Calculated properties

Calculations on threefold oxygen vacancy next to both dopants in (Ti, Sr) co-doped HfO₂ at Δμ(O) = −2 eV with VASP (PBEsol, Makov-Payne) (remark: Fermi level 2 eV below the conduction edge) yield a formation energy of the defect of 1.92 eV.
With VASP (PBEsol, Makov-Payne), we obtain for a monovacancy in Y₂O₃ (CN = 4 site, Δμ(O) = −4.5 eV) (remark: Fermi level 2 eV below the conduction edge) a formation energy of the defect of 0.886 eV.
With VASP (PBEsol, Makov-Payne), we obtain for neighboring F–Ti pair in ZrO₂ with F in fourfold coordination at Δμ(O) = −2 eV (remark: Fermi level 2 eV below the conduction edge) a formation energy of the defect of -0.162 eV.